{"formula": "GaNaK2As2", "sg": "Ibam", "case": "ε_biax = -1% in the (001) plane", "xc": "PET-OMat-S (machine-learned potential)", "strain energy [meV atom⁻¹]": 0.726, "average of the two in-plane principal stresses (tension taken as positive) [GPa]": -0.429}